First-principles data

Task: estimate the SevenNet-l3i5 (machine-learned potential) result for defect chalcopyrite cadmium indium telluride (uniaxial strain ε = +1.6% along [001]).
Answer: strain energy 0.545 meV atom⁻¹ and uniaxial stress (tension positive) 0.293 GPa